First-principles data

bare rutile GeO2(110), ordered monolayer of the carboxylic acid C13H26O2 (R-COOH → RCOO* + H*, R = dodecyl, H* on a surface anion) | rev-vdW-DF2 (remark: this kind of calculation missed its lab check; sensitive to the slab's thickness; at one density or more, protons moved, so the layer isn't quite the equation's product) | optimal packing density among 2.8, 3.74 and 4.2 (lowest energy per molecule) 3.74 molecules/nm²